Simulation summary

amorphous SiO₂ surface bearing 4.1 OH groups per nm², reaction O-H* + HfCp(NMe2)3 → O-Hf(NMe2)3* + CpH (HfCp(NMe2)3 = (cyclopentadienyl)tris(dimethylamido)hafnium), simulation cell cross-section 1.45 nm² by HSE06-D3(BJ)//r²SCAN+rVV10 (remark: r2SCAN+rVV10 missed its lab check on barriers; a lower path may exist; one patch of a glass that a learned potential made; the slab has a lower form) => activation barrier (from the adsorbed state) 1.53 eV, transition-state energy (relative to the separated reactants) 0.16 eV
Si(110), with one H on each top Si atom, etch step Cl2(g) → Cl (on a further H) + Cl (on the site's own Si and its neighbour Si), with the surface's Si-Si (the named bond) and Si-H parted, which frees HCl (the first reaction of Cl2 near the Si-Si chain bond of (*Si)(*SiH)SiCl2; once the site has reacted with 1 HCl), 1.25 nm² cell by HSE06-D3(BJ)//r²SCAN+rVV10 (remark: r2SCAN+rVV10 missed its lab check on barriers; another bond may react more easily) => activation barrier (from the adsorbed state) 0.59 eV, transition-state energy (relative to the separated reactants) 0.33 eV, reverse barrier 1.07 eV, overall barrier (largest rise from any state to a later one) 0.59 eV